First-principles data

r²SCAN gives sulvanite-type Cu3TaS4 [P-43m] a low-frequency dielectric constant of 6.1.
r²SCAN with spin–orbit coupling gives p-type carriers in full-Heusler Fe2VAl (remark: The undoped crystal's own electrons and holes change the coefficient by 10 μV/K or more up to 10¹⁹ per cm³ at 300 K, up to 10²⁰ at 600 K and up to 10²⁰ at 900 K, and the second set's often at heavier doping and lower temperature too. Those values, of which some even have their sign reversed, hang on the gap, and on giving electrons and holes the same relaxation time) a Seebeck coefficient (1e+18 cm⁻³ doping, 900 K) of -63 μV K⁻¹, a Seebeck coefficient (1e+19 cm⁻³ doping, 900 K) of -52 μV K⁻¹, a Seebeck coefficient (1e+20 cm⁻³ doping, 900 K) of 65 μV K⁻¹ and a Seebeck coefficient (1e+21 cm⁻³ doping, 900 K) of 190 μV K⁻¹.